With r²SCAN+rVV10 with HSE06 band edges, we obtain for Fm-3m LaMg3(100) on Pnna GeAsSe(001) (remark: this method failed a lab check: a barrier's change between two metals on one substrate) an electron barrier of 1.30 eV and a hole barrier of 0.98 eV. Calculations on a Na (110)/baddeleyite-type HfO2 (001) stack with r²SCAN+rVV10 with HSE06 band edges yield an electron barrier of 0.97 eV. With r²SCAN with HSE06 band edges, we obtain for a Re contact to AlGaAs2 (110) (remark: this method failed a lab check: a barrier's change between two contacts on one III–V crystal; this method failed a lab check: a barrier's change between two nitrides or other such compounds on Si or Ge) an electron barrier of 0.61 eV and a hole barrier of 1.13 eV. Calculations on an orthorhombic Cu2GeTe3 (010) contact to cubic CuCl (110) with r²SCAN+rVV10 with HSE06 band edges (remark: this method failed a lab check: a barrier's change between two metals on one substrate) yield an electron barrier of 1.48 eV and a hole barrier of 0.89 eV. Calculations on a-ZrO2/InGaAs2 with r²SCAN with hybrid band edges, after melting in r²SCAN (remark: this method failed its lab check) yield an electron barrier of 2.298 eV and a hole barrier of 2.629 eV. With r²SCAN+rVV10 with HSE06 band edges, we obtain for Pbcn Mo2C(101) on P3121 BaZnO2(10-10) (remark: this method failed a lab check: a barrier's change between two metals on one substrate) an electron barrier of 1.48 eV and a hole barrier of 2.50 eV. With r²SCAN+rVV10 with HSE06 band edges, we obtain for a Sb (0001)/SnO2 (110) stack an electron barrier of -0.57 eV. With r²SCAN+rVV10 with HSE06 band edges, we obtain for a hexagonal Nb3Te4 (10-10) contact to orthorhombic InPO4 (011) (remark: this method failed a lab check: a barrier's change between two metals on one substrate) an electron barrier of 1.37 eV and a hole barrier of 3.16 eV. Calculations on a Bi (0001)/Sn-terminated CaSnO3 (010) stack with r²SCAN+rVV10 with HSE06 band edges yield an electron barrier of 1.53 eV. Calculations on a ZrB2 contact to 4H-SiC (000-1) with r²SCAN with HSE06 band edges (remark: this method failed its lab check) yield an electron barrier of 0.54 eV and a hole barrier of 2.59 eV. Calculations on a tetragonal Zr2Ni (101) contact to rhombohedral LiTaO3 (11-20) with r²SCAN+rVV10 with HSE06 band edges (remark: this method failed a lab check: a barrier's change between two metals on one substrate) yield an electron barrier of 0.48 eV and a hole barrier of 4.77 eV. With r²SCAN with hybrid band edges, we obtain for a-Al0.9Si0.1O1.55/InSb (remark: a learned potential made the glass; this method failed its lab check) an electron barrier of 3.342 eV and a hole barrier of 4.142 eV. Calculations on I4/mmm NbGa3(101) on P2/c ZnWO4(010) with r²SCAN+rVV10 with HSE06 band edges (remark: this method failed a lab check: a barrier's change between two metals on one substrate) yield an electron barrier of 0.28 eV and a hole barrier of 4.06 eV. Calculations on a trigonal TiTe2 (0001) contact to tetragonal InGaSb2 (100) [zincblende (110)] with r²SCAN+rVV10 with HSE06 band edges (remark: this method failed a lab check: a barrier's change between two metals on one substrate) yield an electron barrier of 0.28 eV and a hole barrier of -0.16 eV. Calculations on a cubic RhSi (100) contact to rhombohedral AgScO2 (01-12) with r²SCAN+rVV10 with HSE06 band edges (remark: this method failed a lab check: a barrier's change between two metals on one substrate) yield an electron barrier of 1.14 eV and a hole barrier of 2.38 eV. Calculations on Cr3Ge on In2AsP(001) with r²SCAN with HSE06 band edges (remark: this method failed its lab check) yield an electron barrier of 0.12 eV and a hole barrier of 0.63 eV. With r²SCAN with HSE06 band edges, we obtain for Ti2Pd on diamond(001) (remark: this method failed its lab check) an electron barrier of 3.63 eV and a hole barrier of 1.66 eV. With r²SCAN+rVV10 with HSE06 band edges, we obtain for Al3Sc(111) on LiF(001) (rock salt structure) an electron barrier of 5.22 eV. Calculations on CuPd(110) on Sr-ended SrSnO3(010) (orthorhombic perovskite structure) with r²SCAN+rVV10 with HSE06 band edges yield an electron barrier of 0.82 eV. With r²SCAN+rVV10 with HSE06 band edges, we obtain for I4/mcm Ta2B(101) on P-4m2 Ga2AsP(100) [zincblende (110)] (remark: this method failed a lab check: a barrier's change between two metals on one substrate) an electron barrier of 0.85 eV and a hole barrier of 0.91 eV. With r²SCAN+rVV10 with HSE06 band edges, we obtain for an Ir (111)/HfSiO4 (101) stack an electron barrier of 4.69 eV. Calculations on Pm-3m ScPt(110) on Pna21 ZnGeN2(010) with r²SCAN+rVV10 with HSE06 band edges (remark: this method failed a lab check: a barrier's change between two metals on one substrate) yield an electron barrier of 1.43 eV and a hole barrier of 1.83 eV. Calculations on a tetragonal Pd4Se (001) contact to cubic Sc4C3 (100) with r²SCAN+rVV10 with HSE06 band edges (remark: this method failed a lab check: a barrier's change between two metals on one substrate) yield an electron barrier of 0.96 eV and a hole barrier of 0.01 eV. Calculations on a TaNi2Ga contact to AlGaAs2 (110) with r²SCAN with HSE06 band edges (remark: this method failed its lab check) yield an electron barrier of 0.87 eV and a hole barrier of 0.87 eV. Calculations on a NbS2 contact to ML WSi2N4 with r²SCAN+rVV10 with HSE06 band edges (remark: this method failed a lab check: a barrier's change between two contacts, against spectra) yield an electron barrier of 2.378 eV and a hole barrier of 0.317 eV. Calculations on CoSi2(001) contact to Si(001) with a seven-fold interface and antimony substituted for silicon there (1.69×10¹⁴ per cm²) with r²SCAN (remark: a nearly equal site gives another shift; an idealized interface; this method failed its lab check) yield an electron barrier of 0.44 eV and a hole barrier of 0.33 eV. Calculations on Fm-3m ZrN(100) on P21/c HfO2(11-1) with r²SCAN+rVV10 with HSE06 band edges (remark: this method failed a lab check: a barrier's change between two metals on one substrate) yield an electron barrier of 0.70 eV and a hole barrier of 4.96 eV. Calculations on a TaS2 contact to 4H-SiC (0001) with r²SCAN with HSE06 band edges (remark: this method failed its lab check) yield an electron barrier of 0.04 eV and a hole barrier of 3.10 eV. With r²SCAN with HSE06 band edges, we obtain for a Re contact to BeTe (001) (remark: this method failed a lab check: a barrier's change between two contacts on one III–V crystal; this method failed a lab check: a barrier's change between two nitrides or other such compounds on Si or Ge) an electron barrier of 2.28 eV and a hole barrier of 0.13 eV. With r²SCAN with HSE06 band edges, we obtain for a NiSb contact to H-terminated diamond (100) (remark: this method failed its lab check) an electron barrier of 4.89 eV and a hole barrier of 0.41 eV. With r²SCAN+rVV10 with HSE06 band edges, we obtain for a cubic Rh (111) contact to tetragonal HfO2 (101) (remark: this method failed a lab check: a barrier's change between two metals on one substrate) an electron barrier of 2.96 eV and a hole barrier of 3.35 eV. With r²SCAN+rVV10 with HSE06 band edges, we obtain for an orthorhombic MoP2 (111) contact to monoclinic As2S3 (010) (remark: this method failed a lab check: a barrier's change between two metals on one substrate) an electron barrier of 1.22 eV and a hole barrier of 1.48 eV.